{"formula": "amorphous InGaZnO4", "case": "O atom (of a hydroxyl; neighbours In at 2.10 Å (which has 5 O), Ga at 2.22 Å (5 O), In at 2.28 Å (7 O); H at 1.011 Å; 1.01 Å from the defect) at interstitial H (charge -1; as a hydroxyl; nearest metals In at 2.4 Å, Zn at 2.5 Å, Ga at 2.6 Å, Zn at 2.9 Å and In at 3.0 Å)", "xc": "HSE06 ΔSCF on r2SCAN geometries", "remark": "a learned potential made the glass; the structure isn't a minimum in HSE06; it may ionize in a larger cell; metals trap two of the electrons, and in HSE06 such forms are almost never as stable as charge +1; without the cell's charged background, about 0.2 eV higher per unit of positive charge", "core-electron binding energy shift ΔCEBE of O 1s from the O mean in the defect-free film [eV]": 0.49}